First-principles data

sodium tetrachloroberyllate (space group Fd-3m, cubic) by PBE → net moment 0.00 μB/atom